First-principles data

When a Te atom (bonded to 2 C) of gaseous bis(tert-butyl)tellurium (Te(tBu)2) (isolated molecule) is calculated with PBEsol ΔSCF on r²SCAN+rVV10 geometries (remark: its lab check passed, but lacked some of these elements), the core-level Te 3d5/2 binding-energy shift (relative to Te bonded to 2 C in gaseous TeEt2) is -0.56 eV. We ran r²SCAN ΔSCF on r²SCAN+rVV10 geometries on a Te atom (bonded to 2 C) of gaseous diisopropyltellurium (Te(iPr)2) (free gas-phase molecule) (remark: its lab check passed, but lacked some of these elements) and found that its core-level Te 3d5/2 binding-energy shift (relative to Te bonded to 2 C in gaseous TeEt2) is -0.33 eV, its initial-state part of the Te 3d5/2 shift (relative to Te bonded to 2 C in gaseous TeEt2) is -0.13 eV and its final-state (screening) part of the Te 3d5/2 shift (relative to Te bonded to 2 C in gaseous TeEt2) is -0.20 eV.